Calculated properties

| Formula | Space group | Functional | Result |
|---|---|---|---|
| Al1 Li1 Pt1 Ti1 | F-43m, cubic | r²SCAN | formation energy -0.94 eV/atom |
| Ni1 Sc1 Sn1 | F-43m, cubic | rev-vdW-DF2 | calculated band gap 0.00 eV |